## BaSr₂NiS₃O (C2/c)
GAM results
remark: doubtful: it includes the strain energy of another functional's geometry
enthalpy of mixing ΔH_mix from the C2/c end members BaSr₂NiO₄ and BaSr₂NiS₄: 90.77 meV/atom